Calculations on As1 P2 Se1 Y4 (P2/m) with r2SCAN+SOC yield a volume of 23.6 Å³/atom.

With DFT-LDA, we obtain for Pb5 Si1 Sn2 (Pmm2) a density of states within about 0.2 eV of the Fermi level of 0.233 states/eV per atom.

With HSE06 hybrid DFT, we obtain for CuAg3Au3In5 (P3m1) a density of states within about 0.4 eV of the Fermi level of 0.333 states/eV per atom.

With r2SCAN meta-GGA, we obtain for As2 Ga3 Li1 Se2 (P-4m2) an elastic constant C13 of 34.71 GPa, an elastic constant C33 of 72.64 GPa, an elastic constant C44 of 29.37 GPa, a Poisson's ratio (Hill average) of 0.264, a longitudinal speed of sound in a polycrystal of 4.402 km/s and a transverse speed of sound in a polycrystal of 2.492 km/s.

Calculations on Fe1 Ni4 Pt1 (Cmmm) (+3% biaxial strain parallel to (100)) with EAM (force field) yield a volume of 11.5 Å³/atom.

Calculations on Co4 Pd1 Sc5 (P4/mmm) (-2% biaxial strain parallel to (001)) with r2SCAN meta-GGA (remark: doubtful) yield an energy relative to the unstrained cell of 9.222 meV/atom.

Calculations on Ru2Si3Ge (Pn-3m) with MS-PBEl yield a density of states within about 0.4 eV of the Fermi level of 0.642 states/eV per atom.

With r2SCAN meta-GGA, we obtain for Cu1 Ni2 Zr3 (Cmmm) a formation energy of -0.26 eV/atom.

With r2SCAN+D3(BJ), we obtain for Au1 Bi2 Cu1 Te6 (Cm) (uniaxial strain ε = +2.4% along [001]) a calculated smallest direct gap of 0.316 eV.

Calculations on Ge1 In1 Te3 (R-3) (-3% biaxial strain parallel to (0001)) with HSE06+D3 yield a calculated band gap of 0.95 eV.

Calculations on CrZn12 (Im-3) with DFT (PBEsol) (remark: not the ground state) yield a density of states within about 0.4 eV of the Fermi level of 0.419 states/eV per atom, a spin polarisation near the Fermi level of -1.88 % and a largest spin moment on one atom of 2.302 μB.

With BLYP, we obtain for Fe1 Ni2 Se4 (C2/m) (uud spin arrangement) (remark: doubtful: it includes the strain energy of another functional's geometry) an energy relative to the parallel start of -4.629 meV per Fe atom.